PET-OMat-S (machine-learned potential) run on Cs2LaBiS4 [P2/m] finished: incompressibility = 36 GPa
r2SCAN meta-GGA run on CdAl2SiN4 [#121], at a pressure of 10 GPa (remark: without LO-TO splitting) finished: maximum zone-center phonon frequency (no LO-TO splitting) = 890 cm-1
PET-OMAD-S (machine-learned potential) run on La2YSn [#123] finished: polycrystalline shear modulus in the Voigt-Reuss-Hill approximation = 27.66 GPa, isotropic Young's modulus in the Voigt–Reuss–Hill (VRH) scheme = 69.89 GPa, elastic modulus C11 = 76.96 GPa, elastic modulus C12 = 29.40 GPa, elastic modulus C13 = 37.31 GPa, elastic modulus C33 = 82.36 GPa
DFT (PBEsol) run on Mg2Hg2S2SeTe [Cm] finished: mean atomic volume = 27.0 Å^3/atom
PET-OMAD-S (machine-learned potential) run on WP2 [#12], +5.4% [100]/[010] shear strain finished: strain energy per atom = 13.74 meV atom⁻¹, shear component of the stress tensor = 5.645 GPa
rVV10 run on Ge2Y2S5 [#164], lattice fixed to that of Ge2Bi2S5 (remark: without LO-TO splitting) finished: maximum zone-center phonon frequency (no LO-TO splitting) = 291 cm-1
TASK run on Ni2SiO4 spinel, +1.6% (110) biaxial strain finished: magnetic moment per atom = 0.57 Bohr magnetons per atom
PET-MAD-S 1.6 (machine-learned potential) run on ScBi2O4Br [#123] finished: polycrystalline shear modulus in the Voigt-Reuss-Hill approximation = 43.22 GPa, isotropic Young's modulus in the Voigt–Reuss–Hill (VRH) scheme = 109.8 GPa, elastic modulus C11 = 177.5 GPa, elastic modulus C12 = 99.64 GPa, elastic modulus C13 = 30.69 GPa, elastic modulus C33 = 99.11 GPa